Calculated properties

Ag3 Hf1 Pt2 Sc2 [Amm2, no. 38], pressurized to 20 GPa by PBEsol => theoretical band gap 0.00 eV
Mg5 Se4 Sn1 Te2 [P3m1, no. 156] by HSE06 => theoretical band gap 1.58 eV
Cd1 O2 Se2 Sr2 Zn1 [P3m1, no. 156], fixed Sr<sub>2</sub>CdZnO<sub>2</sub>S<sub>2</sub> cell by MACE-MPA-0 (machine-learned potential) => shear modulus (Hill average) 26.52 GPa, Young's modulus (Hill average) 71.43 GPa, elastic constant C11 116.8 GPa, elastic constant C12 66.99 GPa, elastic constant C13 59.89 GPa, elastic constant C33 97.62 GPa
Co1 Pt2 [I4/mmm, no. 139], (001) biaxial strain, ε = +1% by MACE-MPA-0 (machine-learned potential) => volume 14.4 Å³/atom